Zn4WHf (space group F-43m, #216)
functional: r²SCAN
plasma frequency: 2.70 eV
rms Fermi velocity: 3.01 ×10⁵ m/s
resistivity times mean free path: 22.0 ×10⁻¹⁶ Ω m²

LaCa2Sr3Te6 (space group C2/m, #12)
functional: r²SCAN+rVV10
plasma frequency: 2.28 eV
rms Fermi velocity: 5.44 ×10⁵ m/s
resistivity times mean free path: 52.8 ×10⁻¹⁶ Ω m²
lowest plasma frequency: 1.92 eV
highest plasma frequency: 2.53 eV
resistivity times mean free path along best axis: 45.5 ×10⁻¹⁶ Ω m²

WVTa2 (space group Fm-3m, #225)
functional: r²SCAN
plasma frequency: 4.88 eV
rms Fermi velocity: 4.62 ×10⁵ m/s
resistivity times mean free path: 10.8 ×10⁻¹⁶ Ω m²

RhScSb (space group Pnma, #62)
functional: r²SCAN
plasma frequency: 3.37 eV
rms Fermi velocity: 4.44 ×10⁵ m/s
resistivity times mean free path: 20.0 ×10⁻¹⁶ Ω m²
lowest plasma frequency: 2.54 eV
highest plasma frequency: 4.23 eV
resistivity times mean free path along best axis: 12.6 ×10⁻¹⁶ Ω m²

RuV2Zr2 (space group I4/mmm, #139)
functional: r²SCAN
plasma frequency: 1.88 eV
rms Fermi velocity: 1.94 ×10⁵ m/s
resistivity times mean free path: 30.5 ×10⁻¹⁶ Ω m²
lowest plasma frequency: 1.82 eV
highest plasma frequency: 1.90 eV
resistivity times mean free path along best axis: 29.3 ×10⁻¹⁶ Ω m²

Zn2Au2Ag (space group P4/mbm, #127)
functional: r²SCAN
plasma frequency: 7.06 eV
rms Fermi velocity: 11.0 ×10⁵ m/s
resistivity times mean free path: 11.9 ×10⁻¹⁶ Ω m²
lowest plasma frequency: 6.72 eV
highest plasma frequency: 7.69 eV
resistivity times mean free path along best axis: 9.19 ×10⁻¹⁶ Ω m²

Zn5Rh6Cr (space group Cmmm, #65)
functional: r²SCAN
plasma frequency: 4.57 eV
rms Fermi velocity: 4.78 ×10⁵ m/s
resistivity times mean free path: 12.3 ×10⁻¹⁶ Ω m²
lowest plasma frequency: 4.13 eV
highest plasma frequency: 5.19 eV
resistivity times mean free path along best axis: 9.91 ×10⁻¹⁶ Ω m²

Au3Cs2H6 (space group C2/m, #12)
functional: r²SCAN
plasma frequency: 2.33 eV
rms Fermi velocity: 9.96 ×10⁵ m/s
resistivity times mean free path: 90.3 ×10⁻¹⁶ Ω m²
lowest plasma frequency: 0.25 eV
highest plasma frequency: 4.00 eV
resistivity times mean free path along best axis: 30.5 ×10⁻¹⁶ Ω m²

Rh2MnMgC (space group P4/mmm, #123)
functional: r²SCAN
plasma frequency: 3.50 eV
rms Fermi velocity: 3.68 ×10⁵ m/s
resistivity times mean free path: 15.9 ×10⁻¹⁶ Ω m²
lowest plasma frequency: 2.13 eV
highest plasma frequency: 5.26 eV
resistivity times mean free path along best axis: 7.33 ×10⁻¹⁶ Ω m²

ScCoIn (space group Cmcm)
functional: r²SCAN
plasma frequency: 3.67 eV
rms Fermi velocity: 5.34 ×10⁵ m/s
resistivity times mean free path: 20.5 ×10⁻¹⁶ Ω m²
lowest plasma frequency: 3.41 eV
highest plasma frequency: 3.94 eV
resistivity times mean free path along best axis: 17.6 ×10⁻¹⁶ Ω m²

Y6Ag2C (space group P21/c)
functional: r²SCAN
plasma frequency: 1.71 eV
rms Fermi velocity: 1.67 ×10⁵ m/s
resistivity times mean free path: 31.0 ×10⁻¹⁶ Ω m²
lowest plasma frequency: 1.56 eV
highest plasma frequency: 1.79 eV
resistivity times mean free path along best axis: 26.4 ×10⁻¹⁶ Ω m²

Ti4C3P (space group P63/mmc, #194)
functional: r²SCAN
plasma frequency: 3.63 eV
rms Fermi velocity: 4.32 ×10⁵ m/s
resistivity times mean free path: 17.1 ×10⁻¹⁶ Ω m²
lowest plasma frequency: 2.34 eV
highest plasma frequency: 4.12 eV
resistivity times mean free path along best axis: 13.2 ×10⁻¹⁶ Ω m²

ZnPtZr2 (space group P4/mmm, #123)
functional: r²SCAN
plasma frequency: 4.57 eV
rms Fermi velocity: 4.52 ×10⁵ m/s
resistivity times mean free path: 11.2 ×10⁻¹⁶ Ω m²
lowest plasma frequency: 4.39 eV
highest plasma frequency: 4.67 eV
resistivity times mean free path along best axis: 10.9 ×10⁻¹⁶ Ω m²

Zn6Sr2Ge3 (space group P-62m, #189)
functional: r²SCAN
plasma frequency: 2.94 eV
rms Fermi velocity: 5.94 ×10⁵ m/s
resistivity times mean free path: 35.1 ×10⁻¹⁶ Ω m²
lowest plasma frequency: 2.01 eV
highest plasma frequency: 4.23 eV
resistivity times mean free path along best axis: 17.5 ×10⁻¹⁶ Ω m²

Al16Rh3Sc4 (space group P4/mmm, #123)
functional: r²SCAN
plasma frequency: 2.85 eV
rms Fermi velocity: 4.58 ×10⁵ m/s
resistivity times mean free path: 29.8 ×10⁻¹⁶ Ω m²
lowest plasma frequency: 2.26 eV
highest plasma frequency: 3.11 eV
resistivity times mean free path along best axis: 26.7 ×10⁻¹⁶ Ω m²

Sn2InSe3 (space group I4/mmm, #139)
functional: r²SCAN+rVV10
plasma frequency: 3.37 eV
rms Fermi velocity: 7.09 ×10⁵ m/s
resistivity times mean free path: 32.3 ×10⁻¹⁶ Ω m²
lowest plasma frequency: 2.58 eV
highest plasma frequency: 3.70 eV
resistivity times mean free path along best axis: 26.3 ×10⁻¹⁶ Ω m²

MoV8Hf3 (space group P3m1, #156)
functional: r²SCAN
plasma frequency: 2.43 eV
rms Fermi velocity: 1.48 ×10⁵ m/s
resistivity times mean free path: 13.5 ×10⁻¹⁶ Ω m²
lowest plasma frequency: 2.25 eV
highest plasma frequency: 2.51 eV
resistivity times mean free path along best axis: 12.6 ×10⁻¹⁶ Ω m²

In8PdNa2 (space group P4/mmm, #123)
functional: r²SCAN
plasma frequency: 6.20 eV
rms Fermi velocity: 10.1 ×10⁵ m/s
resistivity times mean free path: 13.5 ×10⁻¹⁶ Ω m²
lowest plasma frequency: 5.25 eV
highest plasma frequency: 6.63 eV
resistivity times mean free path along best axis: 12.1 ×10⁻¹⁶ Ω m²

Ga2In2Ag5 (space group C2/m, #12)
functional: r²SCAN
plasma frequency: 6.51 eV
rms Fermi velocity: 10.2 ×10⁵ m/s
resistivity times mean free path: 12.5 ×10⁻¹⁶ Ω m²
lowest plasma frequency: 6.09 eV
highest plasma frequency: 7.10 eV
resistivity times mean free path along best axis: 10.5 ×10⁻¹⁶ Ω m²

Y3C (space group Immm, #71)
functional: r²SCAN+rVV10
plasma frequency: 2.04 eV
rms Fermi velocity: 2.51 ×10⁵ m/s
resistivity times mean free path: 32.3 ×10⁻¹⁶ Ω m²
lowest plasma frequency: 1.35 eV
highest plasma frequency: 2.67 eV
resistivity times mean free path along best axis: 21.0 ×10⁻¹⁶ Ω m²

Ba3Pd2Ga4 (space group P-6m2)
functional: r²SCAN
plasma frequency: 3.28 eV
rms Fermi velocity: 4.47 ×10⁵ m/s
resistivity times mean free path: 24.2 ×10⁻¹⁶ Ω m²
lowest plasma frequency: 1.25 eV
highest plasma frequency: 3.92 eV
resistivity times mean free path along best axis: 17.6 ×10⁻¹⁶ Ω m²

AlIr3Y2 (space group R-3m, #166)
functional: r²SCAN
plasma frequency: 4.19 eV
rms Fermi velocity: 5.16 ×10⁵ m/s
resistivity times mean free path: 15.1 ×10⁻¹⁶ Ω m²
lowest plasma frequency: 3.40 eV
highest plasma frequency: 5.42 eV
resistivity times mean free path along best axis: 9.83 ×10⁻¹⁶ Ω m²

Rh5NpCaP2 (space group P4/mmm, #123)
functional: r²SCAN
plasma frequency: 3.16 eV
rms Fermi velocity: 3.91 ×10⁵ m/s
resistivity times mean free path: 20.9 ×10⁻¹⁶ Ω m²
lowest plasma frequency: 2.82 eV
highest plasma frequency: 3.32 eV
resistivity times mean free path along best axis: 19.3 ×10⁻¹⁶ Ω m²

Al12Pt7Ba2 (space group P-6, #174)
functional: r²SCAN
plasma frequency: 3.40 eV
rms Fermi velocity: 4.61 ×10⁵ m/s
resistivity times mean free path: 22.1 ×10⁻¹⁶ Ω m²
lowest plasma frequency: 1.97 eV
highest plasma frequency: 5.18 eV
resistivity times mean free path along best axis: 10.9 ×10⁻¹⁶ Ω m²

GaZnCu (space group Pnma, #62)
functional: r²SCAN
plasma frequency: 7.22 eV
rms Fermi velocity: 10.4 ×10⁵ m/s
resistivity times mean free path: 10.2 ×10⁻¹⁶ Ω m²
lowest plasma frequency: 6.52 eV
highest plasma frequency: 8.06 eV
resistivity times mean free path along best axis: 8.39 ×10⁻¹⁶ Ω m²

AuNiHf (space group Cmcm, #63)
functional: r²SCAN
plasma frequency: 4.31 eV
rms Fermi velocity: 6.02 ×10⁵ m/s
resistivity times mean free path: 16.5 ×10⁻¹⁶ Ω m²
lowest plasma frequency: 3.79 eV
highest plasma frequency: 4.60 eV
resistivity times mean free path along best axis: 14.3 ×10⁻¹⁶ Ω m²

Ca3PdPt (space group P21/c)
functional: r²SCAN
plasma frequency: 2.13 eV
rms Fermi velocity: 3.44 ×10⁵ m/s
resistivity times mean free path: 40.5 ×10⁻¹⁶ Ω m²
lowest plasma frequency: 1.98 eV
highest plasma frequency: 2.21 eV
resistivity times mean free path along best axis: 37.7 ×10⁻¹⁶ Ω m²

SrYb2(PO4)2·2H2O (space group C2/m, #12)
functional: r²SCAN
plasma frequency: 0.74 eV
rms Fermi velocity: 1.31 ×10⁵ m/s
resistivity times mean free path: 270 ×10⁻¹⁶ Ω m²
lowest plasma frequency: 0.66 eV
highest plasma frequency: 0.81 eV
resistivity times mean free path along best axis: 209 ×10⁻¹⁶ Ω m²

Mg5Pd3 (space group P-62m)
functional: r²SCAN
plasma frequency: 6.18 eV
rms Fermi velocity: 8.37 ×10⁵ m/s
resistivity times mean free path: 11.8 ×10⁻¹⁶ Ω m²
lowest plasma frequency: 5.59 eV
highest plasma frequency: 6.46 eV
resistivity times mean free path along best axis: 11.7 ×10⁻¹⁶ Ω m²

Be2ReTa2 (space group P4/mbm, #127)
functional: r²SCAN
plasma frequency: 3.90 eV
rms Fermi velocity: 5.14 ×10⁵ m/s
resistivity times mean free path: 17.4 ×10⁻¹⁶ Ω m²
lowest plasma frequency: 3.12 eV
highest plasma frequency: 5.12 eV
resistivity times mean free path along best axis: 10.3 ×10⁻¹⁶ Ω m²

SnAgRbTe3 (space group P21/m, #11)
functional: r²SCAN+rVV10
plasma frequency: 0.55 eV
rms Fermi velocity: 2.62 ×10⁵ m/s
resistivity times mean free path: 491 ×10⁻¹⁶ Ω m²
lowest plasma frequency: 0.20 eV
highest plasma frequency: 0.82 eV
resistivity times mean free path along best axis: 228 ×10⁻¹⁶ Ω m²

HfRb2CsBr8 (space group P2/m, #10)
functional: r²SCAN+rVV10
plasma frequency: 1.98 eV
rms Fermi velocity: 10.5 ×10⁵ m/s
resistivity times mean free path: 132 ×10⁻¹⁶ Ω m²
lowest plasma frequency: 0.01 eV
highest plasma frequency: 3.43 eV
resistivity times mean free path along best axis: 43.8 ×10⁻¹⁶ Ω m²